The point defect Os_Ga in indium gallium zinc oxide (InGaZnO₄) (P2/m, No. 10) (Ga and Zn ordered in rows, charge 0, spin 3/2, about Cs symmetry, nucleus: Ga with 5 O at 1.92 to 2.00 Å, 3.19 Å from the atom with the most spin) was studied in HSE, where its nuclear quadrupole coupling constant (NQCC) of gallium-69 equals 14.3 MHz, its asymmetry parameter η equals 0.83, its site spin magnetisation (Voronoi-cell integration) equals -0.002 electrons, its spin-up minus spin-down s occupation in the atom's PAW sphere equals -0.003 electrons and its local p-channel spin population (PAW-sphere projection) equals -0.001 electrons.
An O atom (bonded to 2 In and 1 Ga; 3.48 Å from the defect) at interstitial H (charge -1; as a hydroxyl; nearest metals Ga at 2.3 Å, Ga at 2.4 Å, In at 2.6 Å, In at 2.8 Å and Ga at 3.0 Å) in amorphous indium gallium oxide with an atomic In:Ga ratio of 2:1 was studied in HSE06 on r²SCAN geometries (remark: such values missed their lab check; a learned potential made the glass; it may ionize in a larger cell; metals trap two of the electrons, and in HSE06 such forms are almost never as stable as charge +1; includes a lasting rearrangement of the glass), where its ¹⁷O quadrupole coupling constant (C_Q) equals 6.08 MHz.
Within r²SCAN+rVV10, polar Pca2₁ ZrO₂ with cation-site fractions of 6.25% La and 3.12% Mo (zero pressure, single Zr₂₉La₂MoO₆₄ SQS realization, uniform (no nucleation or domain walls) switching through the tetragonal phase) is found to have a volume per cation site at the transition state of 34.82 Å³ and a calculated energy band gap (at the transition state) of 2.57 eV.
An O atom (bonded to 2 In and 2 Zn at 1.96 to 2.20 Å) in amorphous indium zinc oxide with an atomic In:Zn ratio of 1:5 (pristine, quenched model 4) was studied in LAK on r²SCAN geometries (remark: such values missed their lab check; a learned potential made the glass; the sign means little, as η is near 1), where its ¹⁷O quadrupole coupling constant (C_Q) equals -2.58 MHz.
Within rev-vdW-DF2, a single Mg adatom on bare TaC(100) (remark: the same calculation in r2SCAN+rVV10 missed its lab check on metal adatoms) is found to have an adsorption energy relative to the free atom (negative = bound) of -1.004 eV.
Within r²SCAN, an Rh atom inserted into amorphous GeS₂ (in the +2 charge state, mean over the most stable site of each cell) (remark: a learned potential made the glass; the guest binds to a flaw of the glass in some cells; an electronic state is unsure; charge or spin leaves the guest in some cells) is found to have a net Bader charge of Rh of 0.19 e and a net spin magnetization of 1 μ_B.
Within HSE, the B_Si-Hf_Si complex in beta-trisilicon tetranitride (charge 0, spin 1/2, about Cs symmetry, nucleus: Hf with 5 N at 1.97 to 2.62 Å, part of the defect, 2.04 Å from the atom with the most spin) (remark: the isotropic part lacks core polarization) is found to have an A_iso(¹⁷⁷Hf) of -25.6 MHz and a ¹⁷⁷Hf dipolar HFC A_dip (A∥ = A_iso + 2A_dip) of 4.76 MHz.
Within HSE06 on r²SCAN geometries, an O atom (bonded to 3 Ga; 3.03 Å from the defect) at an O vacancy holding one H (charge +1; as H on metal; the missing O was bonded to 2 Ga and 1 Zn; nearest metals Ga at 1.7 Å, Zn at 3.0 Å, Ga at 3.0 Å, Ga at 3.2 Å and Ga at 3.5 Å) in amorphous gallium zinc oxide with an atomic Ga:Zn ratio of 2:1 (remark: such values missed their lab check; a learned potential made the glass; includes a lasting rearrangement of the glass) is found to have a ¹⁷O quadrupole coupling constant (C_Q) of 4.93 MHz.
Within r²SCAN, cleavage through a sheet of Ca on Rh sites in the (111) plane of Rh (Fm-3m) (4.0 Ca per nm² or 1 per 4 primitive cells of the plane, neutral cell, cut between atomic planes 2.19 Å apart, with Ca in the crystal before cleaving) (remark: r2SCAN probably overstates the clean faces' magnetism) is found to have a Ca Bader charge of 1.19 e, a shortest calcium-rhodium distance of 2.687 angstrom and an out-of-plane expansion at the sheet of 0.18 angstrom.
Within r²SCAN, a silicon vacancy near the interface of SiO₂ with the (001) surface of relaxed Si₀.₇₅Ge₀.₂₅ (3.8 Å into Si₀.₇₅Ge₀.₂₅ from interface 1, site bonded to 1 Ge + 3 Si, E_F at the Si₀.₇₅Ge₀.₂₅ VBM, against Si) (remark: one site in one model; includes a wider rearrangement of the stack; the carrier is trapped on other atoms nearby; its rebonding leaves an atom further out short of a bond; the defect moves or rebonds away from this site; not checked against measurements) is found to have a ΔH_f (q = -2) of 3.90 eV.
Within LDA + Kubo-Greenwood on PBEsol geometries, randomly placed Mo atoms on Si sites in MoSi2 (I4/mmm) (3.2 per 100 lattice sites, or 5% of the Si sites, begun with parallel moments, atoms at rest, averaged over directions, two spin channels in parallel) (remark: spin mixing could raise it; the true value may be far higher, owing to localization; the host has few or slow carriers, so it may be off severalfold; relaxed without spin) is found to have a residual resistivity ρ_0 of 379 μΩ cm and a concentration-normalised residual resistivity of the defects of 120 μΩ cm per % of sites.
An In atom (bonded to 5 O; 3.52 Å from the defect) at an O vacancy holding one H (charge -1; as H on metal; the missing O was bonded to 2 In and 1 Ga; nearest metals In at 1.6 Å, In at 2.1 Å, Ga at 2.4 Å, Zn at 3.6 Å and In at 3.9 Å) in amorphous mixed oxide of indium, gallium and zinc in the atomic proportions 10:1:1 was studied in LAK on r²SCAN geometries (remark: such values missed their lab check, which had only other elements; a learned potential made the glass; it may ionize in a larger cell; metals trap two of the electrons, and in HSE06 such forms are almost never as stable as charge +1), where its C_Q (e²qQ/h) of ¹¹⁵In equals 283 MHz.
F on O's site next to Si on Hf's site in HfZrO4 (Pc) (polar orthorhombic phase, Hf and Zr in alternate (001) planes, charge +1, at a 3-fold site of O, C1 symmetry, local vibrational mode: the 2nd highest of 3, mainly a stretch of O-Si) was studied in r²SCAN (remark: its lab check passed, but had no case like this), where its Δω_harm (²⁸Si→³⁰Si at defect Si) equals -11.5 cm^-1 and its harmonic wavenumber shift Δν for ¹⁸O-for-¹⁶O substitution at one oxygen atom 1.63 Å from the defect's silicon equals -21.4 cm^-1.
the gas-phase dissociative electron attachment e⁻ + YCp2(SiH3) → YCp2⁻ + SiH3 was studied in r²SCAN-D4//ωB97X-D3(BJ) (remark: not checked against measurements), where its 0 K thermochemical threshold energy equals 2.17 eV.
a 1T-HfS₂-monolayer-supported Sn2 cluster (minimum-energy configuration found, non-reacted with the surface) was studied in r²SCAN+rVV10 (remark: this method missed its lab check), where its E_b = [n E_adatom/slab − E_cluster/slab − (n − 1) E_slab]/n equals 0.09 eV, its adatom detachment energy (one atom, final state an isolated adatom) equals 0.18 eV and its binding energy per atom relative to free atoms (positive = bound) equals 2.08 eV.
Within HSE, O_i near the SiO₂/4H-SiC interface, polar (0001) and (000-1) faces (3.1 Å into the amorphous SiO2 from interface 1, the Si face, (0001), of 4H-SiC against SiO2, bonded to 1 O + 1 Si at charge 0, bonded to 2 Si at charge -2) (remark: one site in one model; a metastable level; this method missed its lab check; includes rebonding) is found to have an offset ΔQ of the potential energy minima in the configuration coordinate diagram, -1/-2 of 8.1 amu^½ Å.
Within CCSD(T)//ωB97X-D3(BJ), the gas-phase electron–FeF₂(CO)₂ collision process yielding the FeF(CO)₂⁺ fragment ion, a neutral F atom and 2 free electrons (remark: not checked against measurements) is found to have a 0 K thermochemical threshold energy of 12.26 eV.
N2H4 adsorbed on Mo(321) precovered with 5.4 I per nm² (1.11 nm² cell) was studied in RPBE//rev-vdW-DF2 (remark: the same calculation in rev-vdW-DF2 missed its lab check on clean surfaces), where its adsorption energy ΔE_ads (exothermic negative) equals -0.28 eV and its coverage-induced change in adsorption energy from the clean surface (positive if weaker) equals 0.86 eV.
Within r²SCAN+rVV10, an O vacancy near the interface of SiO2 on Si(001) (5.9 Å into the amorphous SiO2 from interface 1, total charge 0, reaction: Si-Si + a free H atom → Si• + H-Si, or a bridge of H) (remark: one path at one site in one model; more than one step, with one saddle converged; r2SCAN's zero-point terms may not suit the hybrids; not checked against measurements) is found to have a TS energy relative to the neutral site and a gas-phase H atom of 0.03 eV.
Within r²SCAN+rVV10 + harmonic transition-state theory on rescaled rev-vdW-DF2 geometries and vibrations, C migration toward the Si/Ti-terminated (210) face of TiSi from just beneath it (axes b < c < a, 1.0 C atoms/nm², from its most stable site up to 2.15 Å deep to that on the surface) (remark: not checked against measurements; a host atom moved far off its site) is found to have a log₁₀ k (T = 200 °C, k in s⁻¹) of 3.1, a log₁₀ k (T = 300 °C, k in s⁻¹) of 4.8 and a log₁₀ k (T = 400 °C, k in s⁻¹) of 6.0.
Within HSE06 ΔSCF on r²SCAN+rVV10 geometries, a Hf atom (bonded to 3 N and 5 C, and to F of the surface) of intact adsorbed HfCp(NMe2)3 on amorphous HfO₂ surface with F at an areal density of 6.7 atoms/nm² (0.84 nm⁻² coverage) (remark: its lab check passed, but had no case like this; one small patch, and a learned potential made the glass; the surface is metastable, as it has a lower form; less sure for a transition metal in a compound) is found to have an E_B(Hf 4f7/2) − E_B(substrate Hf 4f7/2) of 0.18 eV.
A Ga atom (bonded to 5 O; 3.43 Å from the defect) at interstitial H (charge +1; as a hydroxyl; nearest metals Zn at 2.5 Å, Zn at 2.5 Å, Zn at 2.5 Å, Zn at 2.8 Å and Zn at 2.8 Å) in amorphous Ga-Zn oxide (Ga:Zn = 1:2) was studied in LAK on r²SCAN geometries (remark: such values missed their lab check; a learned potential made the glass), where its ⁷¹Ga C_Q equals 16.6 MHz.
Pt on Ru's site in amorphous Ru72B28 (mean over sites) was studied in RPBE on r²SCAN geometries (remark: not checked against measurements; a learned potential made the glass), where its substitution energy with bulk Pt and bulk Ru as reference states equals 0.04 eV.
The Hf_Al-Ti_Al complex in w-aluminium nitride (charge 0, spin 1, about C1 symmetry, nucleus: Al with 4 N at 1.86 to 1.91 Å, 3.2 Å from the atom with the most spin) was studied in r²SCAN on HSE06 geometries, where its e²qQ/h of ²⁷Al equals 3.01 MHz and its site spin magnetisation (Voronoi-cell integration) equals 0.009 electrons.